Simulation summary

Compound; Symmetry; Case; Theory; Remark; Result
hexagonal VMoN2; P-6m2; (11-20) surface plane, 7.1 Å film; PBE; -; "average nearest-neighbor distance ⟨d_NN⟩ 2.035 Å; geometric slab thickness excluding atomic radii 5.457 Å; shortest nearest-neighbor distance 1.940 Å"
Os; P63/mmc; (10-10) surface, 11.9 Å film; PBE; -; "average nearest-neighbor distance ⟨d_NN⟩ 2.666 Å; geometric slab thickness excluding atomic radii 10.09 Å; shortest nearest-neighbor distance 2.647 Å"
CuPt-ordered InGaAs2; R3m; (11-20) surface, 8.4 Å film; PBE; -; "average nearest-neighbor distance ⟨d_NN⟩ 2.528 Å; geometric slab thickness excluding atomic radii 7.150 Å; shortest nearest-neighbor distance 2.475 Å"
trigonal CuAlNCl; P3m1; (11-20) surface plane, 8.1 Å film; PBE; -; "average nearest-neighbor distance ⟨d_NN⟩ 1.983 Å; geometric slab thickness excluding atomic radii 8.091 Å; shortest nearest-neighbor distance 1.774 Å"
cubic LaO; Fm-3m; (110) surface plane, 7.2 Å film; PBEsol; -; "average nearest-neighbor distance ⟨d_NN⟩ 2.434 Å; geometric slab thickness excluding atomic radii 5.389 Å; shortest nearest-neighbor distance 2.403 Å"
ZrNbN2; P-6m2; (11-20) surface, 4.6 Å film; PBE; -; "average nearest-neighbor distance ⟨d_NN⟩ 2.046 Å; geometric slab thickness excluding atomic radii 3.005 Å; shortest nearest-neighbor distance 1.982 Å"
zinc-blende AlN; -; (110) surface plane, 10.8 Å film; r²SCAN; -; "average nearest-neighbor distance ⟨d_NN⟩ 1.849 Å; geometric slab thickness excluding atomic radii 9.227 Å; shortest nearest-neighbor distance 1.779 Å"
In2Bi; P63/mmc; (11-20) surface, 10.8 Å film; PBEsol; -; "average nearest-neighbor distance ⟨d_NN⟩ 3.174 Å; geometric slab thickness excluding atomic radii 8.281 Å; shortest nearest-neighbor distance 3.072 Å"
orthorhombic RbO; Immm; (010) surface plane, 11.9 Å film; r²SCAN; -; "average nearest-neighbor distance ⟨d_NN⟩ 2.142 Å; geometric slab thickness excluding atomic radii 10.27 Å; shortest nearest-neighbor distance 1.519 Å"
trigonal LaLuO3; P3m1; (11-20) surface plane, 3.8 Å film; PBE; -; "average nearest-neighbor distance ⟨d_NN⟩ 2.145 Å; geometric slab thickness excluding atomic radii 2.624 Å; shortest nearest-neighbor distance 2.098 Å"
NaFeAs; P4/nmm; (100) surface, 9.8 Å film; PBE; doubtful; "average nearest-neighbor distance ⟨d_NN⟩ 2.527 Å; geometric slab thickness excluding atomic radii 8.707 Å; shortest nearest-neighbor distance 2.277 Å"
rhombohedral Al2AsBi; R3m; (11-20) surface plane, 8.5 Å film; PBEsol; -; "average nearest-neighbor distance ⟨d_NN⟩ 2.528 Å; geometric slab thickness excluding atomic radii 7.556 Å; shortest nearest-neighbor distance 2.451 Å"
hexagonal ZrSiC2; P6_3mc; (11-20) surface plane, 6.6 Å film; PBEsol; doubtful: the cells may differ in a second way, such as a distortion that only some of them made, so their differences needn't come from the stated change; "average nearest-neighbor distance ⟨d_NN⟩ 1.915 Å; shortest nearest-neighbor distance 1.787 Å"
tetragonal Si2CO2; I-4m2; 2D sheet, 3 layers; PBE+D3(BJ); -; "average nearest-neighbor distance ⟨d_NN⟩ 1.716 Å; height difference Δz between the highest and lowest atoms 16.33 Å; average spacing between adjacent layers 6.233 Å"
wurtzite MgTe; P6_3mc; (11-20) surface plane, 9.1 Å film; r²SCAN; -; "average nearest-neighbor distance ⟨d_NN⟩ 2.740 Å; geometric slab thickness excluding atomic radii 7.241 Å; shortest nearest-neighbor distance 2.716 Å"
rhombohedral Co3Cu3Al2; R-3m; (10-10) surface plane, 4.7 Å film; PBEsol; -; "average nearest-neighbor distance ⟨d_NN⟩ 2.383 Å; geometric slab thickness excluding atomic radii 3.864 Å; shortest nearest-neighbor distance 2.235 Å"
WGeSi; I4mm; (110) surface, 9.3 Å film; PBE; -; "average nearest-neighbor distance ⟨d_NN⟩ 2.560 Å; geometric slab thickness excluding atomic radii 7.393 Å; shortest nearest-neighbor distance 2.508 Å"
trigonal GeSSe; P3m1; 2D sheet, 1 layer; PBE+D3(BJ); -; "average nearest-neighbor distance ⟨d_NN⟩ 2.479 Å; height difference Δz between the highest and lowest atoms 2.910 Å; lattice constant a 3.506 Å"
PtNiGeSi; -; (010) film, about 12 Å thick, with Ru for the outermost Pt; PBE; -; "average nearest-neighbor distance ⟨d_NN⟩ 2.353 Å; height difference Δz between the highest and lowest atoms 10.70 Å; separation between a replacement atom and the closest atom in the rest of the thin film 2.311 Å"
beta-Ge3N4; -; (0001) surface plane, 4.6 Å film; PBEsol; -; "average nearest-neighbor distance ⟨d_NN⟩ 1.804 Å; geometric slab thickness excluding atomic radii 3.876 Å; shortest nearest-neighbor distance 1.750 Å"
tetragonal IrRhAl2; P4/mmm; (110) surface plane, 4.2 Å film; r²SCAN; -; "average nearest-neighbor distance ⟨d_NN⟩ 2.552 Å; geometric slab thickness excluding atomic radii 2.109 Å; shortest nearest-neighbor distance 2.549 Å"
cubic Nb; Im-3m; (111) surface plane, 10.5 Å film; PBE; -; "average nearest-neighbor distance ⟨d_NN⟩ 2.735 Å; geometric slab thickness excluding atomic radii 8.894 Å; shortest nearest-neighbor distance 2.605 Å"
monoclinic Sn6Ge3PbSi2; C2; (100) surface plane, 19.9 Å film; PBE; -; "average nearest-neighbor distance ⟨d_NN⟩ 2.680 Å; geometric slab thickness excluding atomic radii 18.46 Å; shortest nearest-neighbor distance 2.629 Å"
CoAg; -; (11-20) film, about 8 Å thick, with Al for the outermost Ag; PBEsol; -; "average nearest-neighbor distance ⟨d_NN⟩ 2.398 Å; height difference Δz between the highest and lowest atoms 6.574 Å; separation between a replacement atom and the closest atom in the rest of the thin film 2.507 Å"
WTiO4; P21/c; (001) surface, 9.8 Å film; PBEsol; -; "average nearest-neighbor distance ⟨d_NN⟩ 1.881 Å; geometric slab thickness excluding atomic radii 9.073 Å; shortest nearest-neighbor distance 1.778 Å"
α-Co; -; (0001) surface plane, 6.0 Å film; PBE; -; "average nearest-neighbor distance ⟨d_NN⟩ 2.449 Å; geometric slab thickness excluding atomic radii 3.965 Å; shortest nearest-neighbor distance 2.449 Å"
hexagonal TiIn; P-6m2; (11-20) surface plane, 4.6 Å film; PBE; -; "average nearest-neighbor distance ⟨d_NN⟩ 2.772 Å; geometric slab thickness excluding atomic radii 3.257 Å; shortest nearest-neighbor distance 2.514 Å"
ullmannite-type PdSbS; P2_13; (001) surface plane, 9.4 Å film; PBE; -; "average nearest-neighbor distance ⟨d_NN⟩ 2.490 Å; geometric slab thickness excluding atomic radii 7.792 Å; shortest nearest-neighbor distance 2.449 Å"
orthorhombic GeSe; -; 2D sheet, 1 layer; rev-vdW-DF2; -; "average nearest-neighbor distance ⟨d_NN⟩ 2.544 Å; height difference Δz between the highest and lowest atoms 2.587 Å; lattice constant a 3.954 Å; length of lattice vector b 4.254 Å"
monoclinic Sb2STe2; C2/m; (010) surface plane, 8.3 Å film; PBE; -; "average nearest-neighbor distance ⟨d_NN⟩ 2.631 Å; shortest nearest-neighbor distance 2.442 Å"
orthorhombic CaZn2Si2; Imm2; (100) surface plane, 4.1 Å film; PBE; -; "average nearest-neighbor distance ⟨d_NN⟩ 2.652 Å; geometric slab thickness excluding atomic radii 2.720 Å; shortest nearest-neighbor distance 2.511 Å"
rhombohedral CdZnO2; R3m; (11-20) surface plane, 5.0 Å film; LDA; -; "average nearest-neighbor distance ⟨d_NN⟩ 1.920 Å; geometric slab thickness excluding atomic radii 3.561 Å; shortest nearest-neighbor distance 1.828 Å"